First-principles data

a-SiO2 with 4.1 surface OH sites per nm², band of the antisymmetric deformation of CH3 bonded to N (4 modes per cell) at the reacting site after the step O-H* + SiMe3(NMe2) → O-SiMe2(NMe2)* + CH4, 1.5 nm² cell by r2SCAN+rVV10 (remark: such values missed their lab check in r2SCAN+rVV10; one small patch, and a learned potential made the glass; noisy force constants; the product may have lower forms) => ω_harm (intensity-weighted mean) 1493 1/cm, harmonic wavenumber after deuteration (H → D) 1071 1/cm
amorphous In-Ga-Zn-O (In:Ga:Zn = 5:1:3), O atom (bonded to 3 In and 1 Zn at 2.06 to 2.46 Å), defect-free, quenched sample 3 by HSE06 on r2SCAN geometries (remark: such values missed their lab check; a learned potential made the glass) => C_Q(¹⁷O) 3.57 MHz
oxygen vacancy near the a-HfO2/a-In2O3 interface, 2.6 Å into the amorphous In2O3 from interface 2, at a site bonded to 4 In, Fermi level at the VBM of amorphous In2O3, against O2 molecules by r2SCAN (remark: one site in one model; not converged with the cell's size; a lower structure may be missing; not checked against measurements) => ΔEf, charge state +2 -1.66 eV
the (401) twin boundary in β-Ga2O3 by HSE06 (remark: from thin grains and few k-points, so it can be tenths of an eV off; the two grains' band edges are offset, which narrows the gap) => calculated energy gap Eg 3.62 eV, energy of the highest occupied state relative to the bulk valence-band top 0.22 eV, lowest empty level relative to the bottom of the bulk conduction band -0.25 eV